Crystal & Space group & Case & Theory & Remark & Surface energy [J/m2] \\
\hline
monoclinic Sr$_{2}$RuTaO$_{6}$ & C2/m & (11-1) face & r2SCAN & - & 1.34 \\
ZrOTe & P4/nmm & (001) surface & r2SCAN+rVV10 & - & 0.19 \\
orthorhombic AgZnGaS$_{3}$ & C222$_{1}$ & (100) face & r2SCAN & - & 0.55 \\
tetragonal CuInSnSe$_{4}$ & I-4 & (103) face & r2SCAN+rVV10 & may be polar & 0.61 \\
Ca2Si2Sb3P & C2 & (111) surface & r2SCAN & - & 0.56 \\
hexagonal CaCu$_{3}$Ga$_{2}$ & P6/mmm & (11-20) face & r2SCAN & - & 1.11 \\
orthorhombic ScAsS & Pnma & (210) face & r2SCAN & - & 0.58 \\
IrO3 & R-3c & (10-11) surface & r2SCAN & - & 1.20 \\
rhombohedral TiV$_{2}$C$_{2}$ & R-3m & (0001) face & r2SCAN & - & 2.70 \\
cubic ThMg & Pm-3m & (310) face & r2SCAN & - & 1.14 \\
Sc6Zr2O & P-3m1 & (01-11) surface & r2SCAN & - & 1.46 \\
hexagonal CaTa$_{4}$O$_{11}$ & P6$_{3}$22 & (10-10) face & r2SCAN+rVV10 & - & 1.50 \\